Computed values

Formula, Space group, System, Theory, Remark, Result
m-HfO2(001) on a-SiO2, -, "interstitial H (charge +1; 1.7 Å into the amorphous SiO2 from the interface; nearest its centre are H at 0.0 Å, O at 1.0 Å and O at 1.8 Å) in a stack", PBEsol on HSE06 geometries, atoms' shifts narrowly missed their lab check; one small model of the interface, "initial-state O 1s binding-energy shift caused by the defect (one atom 2.7 Å from the defect's centre) 0.69 eV; initial-state Si 2p binding-energy shift caused by the defect (one atom 2.8 Å from the defect's centre) 0.31 eV; initial-state Hf 4f binding-energy shift caused by the defect (one atom 2.9 Å from the defect's centre) 0.52 eV; initial-state O 1s binding-energy shift caused by the defect (mean over 2 atoms 3.0 Å from the defect's centre, the lower in value of 2 sorts there) 0.38 eV; initial-state O 1s binding-energy shift caused by the defect (one atom 3.0 Å from the defect's centre, the higher in value of 2 sorts there) 0.46 eV; initial-state O 1s binding-energy shift caused by the defect (mean over 2 atoms 3.1 Å from the defect's centre) 0.53 eV"
Hf on Ru's site in amorphous Ru37Ta37N26, -, mean over sites, r²SCAN, not checked against measurements; a learned potential made the glass; some hops end in hardly any well; some hops differ from the host atom's; only 1 site gave a value; sites were chosen for an easy hop of the host's atom, activation energy of the vacancy hop relative to Ru's own (barrier difference less binding) -1.43 eV
reaction Ir(EtCp)(cod)* + O* → Ir(cod)* + cyclo[C(CH2CH3)(O)CHCHCHCH]* on Ir(100), -, "cod: 1,5-cyclooctadiene", rev-vdW-DF2, this method puts whole depositions too far uphill, reaction energy (each species adsorbed separately) -3.28 eV
coherent rutile TiO2/ZrO2 multilayer with periodic (101) stacking, -, "alternating 3 and 1 cation planes, zero stress, space group P21/c, ideal rutile axes", LDA, the same calculation in r2SCAN+rVV10 missed its lab check; the rutile cell can't hold a distortion that may lower it; undoped rutile TiO2 comes out much too soft, soft-mode frequency along a 88 cm-1; soft-mode frequency along b 89 cm-1; soft-mode frequency along c 63 cm-1; soft-mode share of the ionic permittivity along a 0.21; soft-mode share of the ionic permittivity along b 0.64; soft-mode share of the ionic permittivity along c 0.40
ordered Hf0.5Zr0.5O2, "Pc, No. 7", "Y replacing Hf complexed with N replacing O, polar orthorhombic, layer-by-layer Hf/Zr ordering on (001), defect charge 0, O site (nearest neighbors: 2 Zr at 2.04–2.16 Å, 1 Hf at 2.13 Å)", r²SCAN, -, Bader charge of O (one atom 4.2 Å from the defect's centre) -1.34 e; Bader charge of O (one atom 5.6 Å from the defect's centre) -1.32 e
amorphous InGaO_x (In/Ga = 1/1), -, "In atom (bonded to 4 O at 2.03 to 2.20 Å), non-defective cell, melt-quench realization 6", HSE06 on r2SCAN geometries, "such values missed their lab check, which had only other elements; a learned potential made the glass; the sign means little, as η is near 1", quadrupole coupling C_Q of ¹¹⁵In 209 MHz
α-cristobalite SiO2(101) surface with 4.9 single silanol groups per nm², -, "Cl atom (bonded to Nb; Cl-Nb 2.36 Å; one of 4 alike) of intact adsorbed NbCl5, surface coverage 0.61 nm⁻²", PBEsol ΔSCF on r2SCAN+rVV10 geometries, not checked against measurements, "core-level Cl 2p3/2 binding-energy shift (relative to Cl bonded to Nb in gaseous NbCl5, a mean over 5 such atoms) -1.18 eV"
the reaction Pt(CH3)2(CO)2* → Pt(CH3)(CO)2* + CH3* on Si-terminated PtSi(011) (axes b < a < c) precovered with 5.7 I per nm², -, 1.58 nm² cell, harmonic transition-state theory on RPBE//rev-vdW-DF2, "the surface itself rearranges; the layer rearranges into a higher form than its reference, and a lower one may exist; may be too fast, as any rise to the separated fragments isn't counted; the reactant is unbound in this method, so this means little", log10 of the forward rate constant in s⁻¹ (200 °C) -24.6; log10 of the forward rate constant in s⁻¹ (300 °C) -18.3; log10 of the forward rate constant in s⁻¹ (400 °C) -13.9
NiSi, Pnma, "Al-N pair (Al on Si's site and N off-centre on a vacant Ni site), MnP type structure, 96-site supercell, 1.89 Å apart, on lattice sites 2.31 Å apart, sharing 1 host neighbour, N beside 2 Si and 1 Ni", r²SCAN, -, change in the relaxation volume on pairing 0.0 Å³; largest displacement of a host atom 0.47 Å; Bader charge of Al 2.04 e; shortest Al-Ni distance 2.37 Å; displacement of Al off the lattice site 0.15 Å; Bader charge of N -2.18 e
"bare, unpassivated (-111) surface of the monoclinic polymorph of HfO2", -, "surface Hf atom (bonded to 6 O, and to Cl of the adsorbate; 1.4 Å below the adsorbate-free surface's top heavy atom) beside intact adsorbed Cl2, surface coverage 0.76 nm⁻²", HSE06 ΔSCF on r2SCAN+rVV10 geometries, "its lab check passed, but had no case like this; at best metastable, as a reacted form is lower; less sure for a transition metal in a compound", core-level Hf 4f7/2 binding-energy shift (relative to the substrate's own line) 0.07 eV
amorphous GaZnO_x (Ga/Zn = 5/1), -, "Ga atom (with a share of the trapped electrons; neighbours O at 1.90, 1.93 and 2.04 Å; nearest metal Ga at 2.51 Å; 2.11 Å from the defect) at an O vacancy holding one H (charge -1; as H on metal; the missing O was bonded to 3 Ga; nearest metals Ga at 1.6 Å, Ga at 2.1 Å, Ga at 2.2 Å, Zn at 3.2 Å and Ga at 3.6 Å)", LAK on r2SCAN geometries, such values missed their lab check; a learned potential made the glass; metals trap two of the electrons, quadrupole coupling C_Q of ⁷¹Ga 34.3 MHz; field-gradient asymmetry η 0.28
H3O⁺-mediated Si–N hydrolysis in the SiN_x cluster model Si(OH)3-NHSi(NH2)3 in aqueous acid, -, "3 extra explicit H2O, [etchant] = 1 M, associative pathway", ωB97M-V/SMD//B3LYP-D4, this method missed its lab check, Gibbs energy of the product complex relative to the separated reactants (25 °C) -53.6 kJ/mol